DFT results

Mn (0001) in P63/mmc, d_slab = 5.9 Å | HSE06 (remark: doubtful: it includes the strain energy of another functional's geometry) | surface energy γ 3.3 J/m²
MnFe2Al3 in P4/mmm | rev-vdW-DF2 | N(E) within ~0.2 eV of EF 0.948 states/eV per atom | spin polarization near the Fermi level -63.84 % | maximum atom-resolved spin moment 2.102 μB
SrCaAg in P-1 | r²SCAN | mean atomic volume 36 Å³ per atom
Sc3RuPt2 in P4/mmm, (110) surface, 7.0 Å film | optPBE-vdW (remark: doubtful: it includes the strain energy of another functional's geometry) | surface energy γ 1.7 J/m²
CaSc2In9 in P4/mmm, neutral interstitial Ca, 24-atom supercell | MGGAC | N(E) within ~0.4 eV of EF 0.423 states/eV per atom
Mg2VO4 in Fd-3m, Cd-for-vanadium substitution, 1/4 substitution | AM05 | N(E) within ~0.4 eV of EF 0.248 states/eV per atom | spin polarization near the Fermi level 62.77 % | total magnetization of the cell 1.001 μB | maximum atom-resolved spin moment 0.468 μB
WMo in Cmme, (010) surface, 4.5 Å film | r²SCAN | work function Φ 4.5 eV
Mn3Co3Ni4 in P4mm, Au substituting for Ni (site 4 of 4), 25% Au | mBEEF | N(E) within ~0.4 eV of EF 0.622 states/eV per atom | spin polarization near the Fermi level -55.06 % | total magnetization of the cell 19.02 μB | maximum atom-resolved spin moment 3.721 μB
FrAlGe in P4/nmm, Si-for-Ge substitution, 1/8 substitution | r²SCAN | substitution energy 0.4 eV
SrTaIr in P4/nmm | PBEsol (remark: without LO-TO splitting) | ω_max(Γ) 193 cm^-1
CsCl-type LuCd (110), d_slab = 7.7 Å | HSE06 | N(E) within ~0.2 eV of EF 0.724 states/eV per atom
Y4Ag2ZnAl (10-10) in R-3m, d_slab = 7.3 Å | r²SCAN | N(E) within ~0.2 eV of EF 0.908 states/eV per atom
SrMgAu5 (100) in I-4m2, d_slab = 10.7 Å | r2SCAN+SOC | N(E) within ~0.2 eV of EF 0.360 states/eV per atom
Pd2CuIn in P3m1 | PBEsol | N(E) within ~0.4 eV of EF 0.586 states/eV per atom
RhIn5 in Pmma, Tl-for-In substitution (site 2 of 4), 1/20 substitution | HSE06 | substitution energy 0.1 eV
Sn4P7N in R3 | SG4 | N(E) within ~0.4 eV of EF 0.259 states/eV per atom